First-principles data

hydroxylated monoclinic HfO2(-111), with 2.3 terminal OH and 2.3 bridging OH per nm², surface Hf atom (bonded to 6 O, and to O of the adsorbate; 1.8 Å below the adsorbate-free surface's top heavy atom; one of 2 alike) beside reacted EtCOOH (split into C3H5O2 (on Hf) and H (on O)), coverage 0.76 per nm² by r²SCAN+rVV10 (remark: other products may be lower) -> shortest Hf–O bond length 2.07 Å, largest bonded Hf–O distance 2.26 Å, interatomic distance of the Hf-O bond (substrate to adsorbate) 2.20 Å